Computed values

Formula & Space group & Functional & σ_abs/V for a small spherical nanoparticle in water at λ = 400–700 nm [μm²/μm³] & σ_abs/V for a small spherical nanoparticle in water at λ = 700–1350 nm [μm²/μm³] \\
\hline
MgIn2 & P2/m & r2SCAN meta-GGA & 4.2 & 1.1 \\
RhAgZn₆ & Pmm2 & r2SCAN meta-GGA & 16 & 4.2 \\
Ni₅Ga₃ & Cmmm & r2SCAN meta-GGA & 22 & 3.9 \\
Sr₂RhZn & Amm2 & r2SCAN meta-GGA & 22 & 7.7 \\
CaFe₂P₂ & I4/mmm & r2SCAN meta-GGA & 19 & 4.8 \\
Ca₅Cu₂Au & I4/mcm & r2SCAN meta-GGA & 47 & 4.8 \\
Zr₈C₂N & C2/m & r2SCAN meta-GGA & 16 & 6.2 \\
LaNi₅Cu₇ & Imm2 & r2SCAN meta-GGA & 16 & 5.1 \\
TiIr₃B₄ & P6₃/m & r2SCAN meta-GGA & 8.8 & 3.9 \\
CuPtPSe₂ & Cmc2₁ & r2SCAN meta-GGA & 12 & 3.2 \\
Zr₃ZnN & Cmcm & r2SCAN meta-GGA & 18 & 5.4 \\
CaYGa & Pnma & r2SCAN meta-GGA & 18 & 3.8 \\
Sr₂CaMg₃Sn₄ & P4̄m2 & r2SCAN meta-GGA & 13 & 8.1 \\
Ca₃Ag₂ & P4/mbm & r2SCAN meta-GGA & 53 & 4.2 \\
SnTaS₃ & Pnma & r2SCAN+rVV10 & 16 & 3.8 \\
Sc2ZrNiIr2Al3 & Amm2 & r2SCAN meta-GGA & 14 & 5.5 \\
Sc₂CuAu & Fm3̄m & r2SCAN meta-GGA & 26 & 9.5 \\
Y₄CuTe₃ & Cmmm & r2SCAN+rVV10 & 16 & 13 \\
CaNi₄Ge₂ & P4₂/mnm & r2SCAN meta-GGA & 22 & 4.4 \\
Ca₆RhGa₂ & P6̄2m & r2SCAN meta-GGA & 34 & 5.1 \\
Cu₄ScTe₄ & I4̄2m & r2SCAN meta-GGA & 6.6 & 5.6 \\
La₃Pd₃Cu₂ & Cmcm & r2SCAN meta-GGA & 18 & 5.7 \\
Y₃Mg₃PdCuZn & P6̄ & r2SCAN meta-GGA & 24 & 5.4 \\
SrPd₃ & R3̄m & r2SCAN meta-GGA & 20 & 5.5 \\
Y₃PdGa₃ & C2/m & r2SCAN meta-GGA & 23 & 6.4 \\
MgSi2 & R-3m & r2SCAN meta-GGA & 6.6 & 6.9 \\
ThNi₂Sn₂ & P4/nmm & r2SCAN meta-GGA & 16 & 6.7 \\
TlCu₄Se₃ & P4/mmm & r2SCAN meta-GGA & 8.9 & 6.5 \\
La₂ZnAl₃ & P6₃/mmc & r2SCAN meta-GGA & 12 & 4.4 \\
Nb4RuIr3 & Pmmm & r2SCAN meta-GGA & 7.8 & 6.3 \\
LaMgAu₂Zn & I4̄m2 & r2SCAN meta-GGA & 26 & 4.5 \\
Zr₄SnN₂S & P6̄m2 & r2SCAN meta-GGA & 18 & 5.3 \\